PET-MAD, on structures that it relaxed and DFT didn't run on La6CoPd2 (space group P2_1/c), (011) facet (remark: on (011), with the saddle 0.23 eV below the gas) finished: MLIP activation barrier Ea for H2 dissociation from the gas phase at MLIP-optimized geometries = 0.00 eV